DFT results

crystal; system; theory; remark; quadrupole coupling C_Q of ¹⁷O [MHz]
InGaZnO4 (amorphous, quench rate = 3 K/ps); "O atom (bonded to 1 In and 3 Ga; to 3 Ga without the defect; 2.63 Å from the defect) at an O vacancy (charge +2; the missing O was bonded to 2 In and 2 Ga; nearest metals Ga at 2.0 Å, Ga at 2.3 Å, In at 2.5 Å, In at 2.5 Å and Ga at 3.0 Å)"; HSE06 on r²SCAN geometries; "such values missed their lab check; a learned potential made the glass"; 1.90